Simulation summary

Task: estimate the r2SCAN+SOC result for monoclinic MgZnHf₄In₆ (C2/m, no. 12) (remark: doubtful: it includes the strain energy of another functional's geometry).
Answer: formation energy referenced to the Cmmm phases of MgHf₂In₃ and ZnHf₂In₃ 4.285 meV atom⁻¹